With r2SCAN+rVV10, we obtain for the band of the Si-O stretch of O bonded to Hf and Si (the lower in wavenumber of 2 such; 3 modes per cell) at the reacting site after the step O-H* + (O)2Hf(NEtMe)2* → (O)3Hf(NEtMe)* + HNEtMe (earlier: Hf(NEtMe)4 binds at O-H and loses NEtMe as HNEtMe, then the grafted group loses NEtMe as HNEtMe to another O-H) on amorphous SiO2 with 4.1 OH per nm² (1.5 nm² cell) (remark: such values missed their lab check in r2SCAN+rVV10; one small patch, and a learned potential made the glass; the product may have lower forms) a harmonic wavenumber (intensity-weighted mean) of 965 cm-1 and a harmonic wavenumber with D in place of H of 904 cm-1.

With hybrid DFT (HSE06), we obtain for the S–Ti complex (S_O–Ti_Hf) in monoclinic hafnium oxide (charge -1, spin 1/2, on the O site with 3 Hf at a mean 2.08 Å, about C1 symmetry, nucleus: Hf with 6 O at 2.04 to 2.29 Å and 1 S at 2.49 Å, 3.95 Å from the atom with the most spin) (remark: hardly checked against measurements for such a metal; the isotropic part lacks core polarization) an isotropic ¹⁷⁷Hf hyperfine coupling a of 8.39 MHz and an axial ¹⁷⁷Hf hyperfine coupling b (A∥ = a + 2b) of 0.62 MHz.

With r2SCAN molecular dynamics, we obtain for one impact of a neutral 35 eV Ar atom on bare amorphous Al2O3 (incident along the normal, aimed at a point 0.1 Å from the highest Al atom, on a line that passes 0.10 Å from Al 0.5 Å below the top and 1.69 Å from O at the top, slab at 0 K, depths below the host's highest atom, negative above it) (remark: one trajectory, not a mean; a learned potential made the glass) a depth of the projectile (at 1 fs) of -3.37 Å, a depth of the projectile (at 6 fs) of -2.72 Å, a depth of the projectile (at 11 fs) of -2.07 Å, a depth of the projectile (at 16 fs) of -1.43 Å, a depth of the projectile (at 22.3 fs) of -0.76 Å and a depth of the projectile (at 46.6 fs) of -0.62 Å.

Calculations on the S–S complex (S_Si–S_Si) in c-silicon (in its lowest form at each charge) with hybrid DFT (HSE06) (remark: a charge isn't stable at this strain) yield a transition level above the valence band top at +2% biaxial strain in the (001) plane in the most favourable orientation (+1/0) of 0.820 eV.

Calculations on the Al–F complex (Al_Zr–F_O) in monoclinic zirconia (P21/c, No. 14) (charge +1, spin 1/2, on the O site with 3 Zr at a mean 2.09 Å, about C1 symmetry, nucleus: Zr with 7 O at 2.03 to 2.32 Å, 2.13 Å from the atom with the most spin) with PBEsol on HSE06 geometries (remark: a lower, rearranged state exists; the isotropic part lacks core polarization) yield an axial ⁹¹Zr hyperfine coupling b (A∥ = a + 2b) of 0.73 MHz.

Calculations on the reaction Rh(acac)(cod)* → Rh(CH3C(O)CHC(CH2)O)(cod)* + H* on Rh(211) precovered with 5.6 Al per nm² (1.78 nm² cell, acac: acetylacetonate, cod: 1,5-cyclooctadiene) with rev-vdW-DF2 (remark: this method missed its lab check on clean surfaces' barriers) yield an energy of the transition state relative to the gas-phase reactant of -2.68 eV.

Calculations on cleavage fracture on a (0001) plane decorated with Zn_Ru substitutional defects in hexagonal Ru (ruthenium) (P63/mmc, No. 194) (3.95 Zn per nm² or 1 per 4 primitive cells of the plane, neutral cell, cut between atomic planes 2.13 Å apart) with DFT (r2SCAN) (remark: not checked against measurements; r2SCAN probably overstates the clean faces' magnetism) yield a relaxed work of separation (both faces together) of 4.92 J/m².

Calculations on As on N's site next to Mn on Ga's site in wurtzite GaN (P63mc) (charge -1, spin 5/2, about C3v symmetry, nucleus: Ga with 4 N at 1.96 to 1.98 Å, 5.66 Å from the atom with the most spin) with hybrid DFT (HSE06) (remark: the isotropic part lacks core polarization) yield a principal ⁶⁹Ga hyperfine value (smallest in size) of -1.59 MHz, a principal ⁶⁹Ga hyperfine value (middle in size) of -2.20 MHz and a principal ⁶⁹Ga hyperfine value (largest in size) of -2.20 MHz.